monoclinic Y6CrGe (No. 12) by DFT (r2SCAN) => formation energy -0.22 eV per atom
trigonal Sn3As4 (No. 164) by r2SCAN+rVV10 => calculated band gap 0.00 eV
monoclinic BaB5O7N (No. 4) by r2SCANh => formation energy -2.60 eV per atom
hexagonal MnIrGe (No. 189) by r2SCAN+rVV10 => net magnetic moment 1.34 μB per atom